DFT results

Q: What does one-shot HSE06 on r2SCAN+rVV10 orbitals and geometries give for a Pca2_1 HfO2 (101) slab in vacuum (4 cation layers) (polar c axis, 36 Å² surface cell with 3 H2O adsorbed per face and 1 H⁺ moved from the P+ face to the P− face) (remark: not checked against measurements; sensitive to the arrangement of H)?
A: The change in ionisation energy from the bare film (from the bulk band edge, mean of both faces) is -0.27 eV.

Q: What does B2GP-PLYP-D3(BJ)//ωB97X-D3(BJ) give for the gas-phase dissociative ionization e⁻ + WCl → W + Cl⁺ + 2 e⁻ (remark: not checked against measurements; a ground state's spin is unsure)?
A: The thermochemical threshold energy at 0 K is 17.21 eV.

Q: What does PBEsol ΔSCF on r2SCAN+rVV10 geometries give for a surface N atom (bonded to 3 Al, and to Si of the adsorbate; level with the adsorbate-free surface's top heavy atom) beside reacted SiH4 (split into SiH3 (on N) and H (on Al)) on bare AlN (10-10) substrate (at a coverage of 1.08/nm²) (remark: its lab check passed, but had no case like this; other products may be lower)?
A: The core-level N 1s binding energy (from the vacuum level of the adsorbate-free surface, calibrated to one measured line) is 402.31 eV and the core-level N 1s binding-energy shift (relative to the substrate's own line) is 0.95 eV.

Task: estimate the transition-state theory on rev-vdW-DF2//r2SCAN+rVV10 (no better than guessing on published processes) result for the initial uptake of MoCl5 after the inhibitor aniline (100 Pa; a layer with a one-molecule gap in each cell wherever it stays) on bare Mo(110) against β-Si3N4(0001) with OH and NH densities of 6.0 and 6.0 nm⁻² (precursor pressure of 10 Pa) (remark: this method missed its lab check on sticking probabilities; first steps on ideal surfaces, not a film's selectivity; the slab has a lower form; this approach missed its lab check on selectivity; uptake on Mo(110) may be too high; uptake on hydroxylated Si3N4 may be too high).
Answer: log10 of the uptake rate on Mo(110) over that on hydroxylated Si3N4 (250 °C) 6.5, log10 of the uptake rate on Mo(110) over that on hydroxylated Si3N4 (400 °C) 6.0 and log10 of the uptake rate on Mo(110) over that on hydroxylated Si3N4 (550 °C) 5.7

Q: What does r2SCAN give for the 12 O atoms (those within 4 Å of the defect) at interstitial H (charge -1; as H on metal; nearest metals Ga at 1.6 Å, Zn at 2.0 Å, Ga at 2.6 Å, Zn at 3.1 Å and In at 3.2 Å) in low-density a-InGaZnO4 model with ρ = 5.53 g·cm⁻³ (remark: not checked against measurements; a learned potential made the glass; usually not the lowest form at this charge; without the cell's charged background, about 0.2 eV higher per unit of positive charge)?
A: The mean initial-state O 1s binding-energy shift (relative to the same atoms without the defect) is -0.20 eV.

Task: estimate the HSE06 result for a complex of B at a substitutional site and In at a substitutional site in Si-I (most favourable atomic arrangement for each defect charge) (remark: the pair may not be bound).
Answer: transition level above the valence band top at a hydrostatic volume change of -1.5% (-1/-2) 0.617 eV, transition level above the valence band top at a hydrostatic volume change of +1.5% (-1/-2) 0.637 eV, transition level above the valence band top at -2% biaxial strain in the (001) plane in the most favourable orientation (-1/-2) 0.545 eV, transition level above the valence band top at +2% biaxial strain in the (001) plane in the most favourable orientation (-1/-2) 0.498 eV, transition level above the valence band top at -1% strain under uniaxial stress along [110] in the most favourable orientation (-1/-2) 0.565 eV and transition level above the valence band top at +1% strain under uniaxial stress along [110] in the most favourable orientation (-1/-2) 0.600 eV

Q: What does RPBE on r2SCAN+rVV10 geometries give for Cd/1H-WS2 free-standing monolayer with one S2 double vacancy, both S atoms of a column removed (one Cd atom) (remark: not checked against measurements)?
A: The barrier to pass through the sheet from where it lands is 6.10 eV.

Q: What does PBEsol on r2SCAN geometries give for Zn diffusing by the vacancy mechanism in N1 Zr1 (No. 225) (replacing nitrogen, with a nitrogen-site vacancy as its partner) (remark: not checked against measurements)?
A: The solute-vacancy binding energy (positive if they attract) is 0.15 eV.

Q: What does r2SCAN give for C at the As position in CuAu-I ordered InGaAs2 (In and Ga in alternate (001) planes (the real alloy is mostly random), charge -1, C2v symmetry)?
A: The mean distance from C to 2 Ga neighbours (for the defect's C, 64-site cell, one k-point) is 2.048 Å and the net spin moment is 0 μB.

Q: What does transition-state theory on optB88-vdW//r2SCAN+rVV10 give for the reaction C6H6N* + NH3 → aniline + NH2* at a full inhibitor layer of aniline (bound by aniline → C6H6N* + ½ H2; 1.9 per nm²) on Ru(0001) (clean surface) (surface cell area 1.57 nm², p = 10 Pa) (remark: r2SCAN+rVV10 missed its lab check on layers' densities and losses)?
A: The Arrhenius activation energy of the reaction from the adsorbed state (250 °C) is 0.20 eV, the log10 of the rate constant of the reaction from the adsorbed state in s⁻¹ (250 °C) is 10.8, the log10 of the reverse rate constant in s⁻¹ (250 °C) is 12.9, the Arrhenius activation energy of desorption of the gaseous product (250 °C) is 2.19 eV, the log10 of the rate constant of desorption of the gaseous product in s⁻¹ (250 °C) is -1.6 and the log10 of the reaction probability per collision (250 °C) is -13.7.

Task: estimate the HSE06 on r2SCAN geometries result for an O atom (bonded to 2 Ga and 1 Zn; 3.46 Å from the defect) at an O vacancy holding two H (charge +2; as one H on metal and a hydroxyl; the missing O was bonded to 1 Ga and 3 Zn; nearest metals Ga at 1.8 Å, Zn at 2.1 Å, Zn at 2.3 Å, Zn at 2.8 Å and Zn at 3.3 Å) in amorphous In-Ga-Zn-O (In:Ga:Zn = 1:3:6) (remark: such values missed their lab check; a learned potential made the glass; the structure isn't a minimum in HSE06).
Answer: quadrupole coupling C_Q of ¹⁷O 5.71 MHz

Task: estimate the r2SCAN+rVV10 result for the added Pt atom (originally bonded to 3 Pt) on adatom on Pt(111) (1.67 nm^2 surface supercell) (remark: r2SCAN+rVV10's magnetism here may be an artefact).
Answer: Bader charge of the Pt atom -0.01 e and length of the Pt atom's shortest bond to the surface 2.53 Å

Task: estimate the r2SCAN+rVV10 result for the reaction InH2* + F* → In vacancy + InH2F(g) at a top In atom (originally bonded to 6 F) on (01-12) InF3 (1.17 nm^2 surface supercell) (remark: not checked against measurements; a state may be metastable).
Answer: desorption energy of the etch product 3.32 eV

Task: estimate the RPBE-D3(0) on r2SCAN+rVV10 geometries result for a single selenium atom on a perfect, unsupported hexagonal SiO2 double layer (remark: r2SCAN+rVV10 missed the one such barrier measured; the atom probably desorbs more easily than it passes; partly strain, at r2SCAN+rVV10's lattice constant).
Answer: barrier to pass through the sheet from where it lands 1.47 eV

Task: estimate the r2SCAN + Boltzmann transport with a constant mean free path result for Nb5 Si3 (No. 140) (geometry optimized at the r²SCAN level) (remark: this method missed its lab check).
Answer: ordinary weak-field Hall coefficient at 295 K (negative if electron-like) (field along a) -4.72 ×10⁻¹⁰ m³/C, ordinary weak-field Hall coefficient at 295 K (negative if electron-like) (field along c) -6.00 ×10⁻¹⁰ m³/C and ordinary weak-field Hall coefficient at 295 K (negative if electron-like) (averaged over directions) -5.15 ×10⁻¹⁰ m³/C

Q: What does r2SCAN+rVV10 with HSE06 band edges give for Zr at the Ga position in cubic GaSb (under the most favourable growth conditions for the dopant, Δμ_Zr = -1.74 eV and Δμ_Ga = -0.29 eV relative to the elemental phases) (remark: an unsure finite-size correction; not checked against measurements)?
A: The formation energy with Fermi level at valence band top (charge +1) is 2.35 eV, the formation energy with Fermi level at valence band top (charge 0) is 2.74 eV, the formation energy with Fermi level at valence band top (charge -1) is 3.45 eV and the formation energy with Fermi level in mid gap is 2.74 eV.

Q: What does r2SCAN molecular dynamics give for one impact of a neutral 50 eV Ar atom on adsorbate-free Cu(111) (launched straight down at a 0 K slab, toward a spot 0.1 Å from the highest Cu atom, on a line 0.10 Å from a top Cu and 1.36 Å from another Cu 2.1 Å below the top, depths counted down from the highest host atom, negative values lying above it) (remark: one trajectory, not a mean)?
A: The kinetic energy of the slab (at 31.4 fs) is 33.60 eV, the kinetic energy of the slab (at 44.1 fs) is 34.39 eV, the kinetic energy of the slab (at 58.1 fs) is 23.90 eV, the kinetic energy of the slab (at 70.9 fs) is 25.95 eV, the kinetic energy of the slab (at 83.8 fs) is 22.89 eV and the kinetic energy of the slab (at 124.9 fs) is 13.52 eV.

Task: estimate the r2SCAN ΔSCF on r2SCAN+rVV10 geometries result for a surface Ru atom (bonded to 6 Al and 4 Ru, and to F of the adsorbate; level with the adsorbate-free surface's top heavy atom) beside reacted ClF3 (split into Cl (on Al and Ru), F (on Al and Ru) and 2 × F (on Al)) on bare RuAl(110) (coverage 1.00 per nm²) (remark: its lab check passed, but had no case like this; its calibration, in a metal, may not carry over; other products may be lower).
Answer: core-level Ru 3d5/2 binding energy (from the Fermi level, calibrated to one measured line) 278.47 eV

Task: estimate the ωB97M-V//ωB97X-D3(BJ) result for gaseous CH2ClBr (name: bromochloromethane).
Answer: vertical ionization energy 10.70 eV and adiabatic ionization energy 10.44 eV

Q: What does ωB97M-V/SMD//B3LYP-D4 give for the aqueous cleavage of the Si-N bond of Si(NH2)-NH at a corner of the cage Si4(NH)6, whose other corners bear H (a cluster model of silicon nitride) by HF with H3O⁺ (3 further explicit waters, etchant at 1 mol/L, its parts already together, direct path with no adduct) (remark: this method missed its lab check)?
A: The electronic energy of the reactant complex relative to the separated reactants is -97.0 kJ/mol, the electronic energy of the transition state relative to the separated reactants (Si-F forms, Si-N breaks and 2 H transfers) is -84.4 kJ/mol and the electronic energy of the product complex relative to the separated reactants is -269.0 kJ/mol.

Task: estimate the PBE0-D3(BJ)//ωB97X-D3(BJ) result for the gas-phase ion-pair formation e⁻ + SiMeCl2 → SiMeCl⁺ + Cl⁻ + e⁻ (remark: not checked against measurements).
Answer: thermochemical threshold energy at 0 K 8.41 eV

Q: What does rev-vdW-DF2//r2SCAN+rVV10 give for the reaction C6H6N* + H2 → aniline + H* at a full inhibitor layer of aniline (bound by aniline → C6H6N* + ½ H2; 2.0 per nm²) on W(110) (clean surface) (simulation cell cross-section 1.48 nm²) (remark: r2SCAN+rVV10 missed its lab check on layers' densities and losses; a barrierless path may exist; includes a rearrangement of the surface; the adsorbed molecule has a nearly broken bond; the saddle covers only part of the step)?
A: The activation barrier (from the adsorbed state) is 0.20 eV.

Task: estimate the LAK + a Boltzmann-Landauer line model result for a polycrystalline MnP-prototype NiSi wire with a 0.5-nm nonconductive liner (trench depth = 2 × width, 295 K, diffuse wall scattering, grains as long as the line is wide) (remark: not checked against measurements; some of the line model's inputs missed their lab checks; the grain boundaries' resistance may not be converged; the grain boundaries' resistance may depend on the cell).
Answer: resistance per length (8 nm wide trench) 5060 Ω/μm, resistance per length (10 nm wide trench) 2560 Ω/μm, resistance per length (15 nm wide trench) 787 Ω/μm, resistance per length (20 nm wide trench) 354 Ω/μm and resistance per length (50 nm wide trench) 33.9 Ω/μm

Task: estimate the harmonic transition-state theory on RPBE//rev-vdW-DF2 result for the reaction RhCp(CO)2* → RhCp(CO)* + CO* on Rh(111) precovered with 3.8 NH per nm² (cell cross-section 1.57 nm^2) (remark: may be too fast, as any rise to the separated fragments isn't counted).
Answer: log10 of the forward rate constant in s⁻¹ (200 °C) 10.2, log10 of the forward rate constant in s⁻¹ (300 °C) 10.6, log10 of the forward rate constant in s⁻¹ (400 °C) 11.0 and log10 of the reaction probability per collision from the gas (300 °C, if the layer doesn't block it) -0.2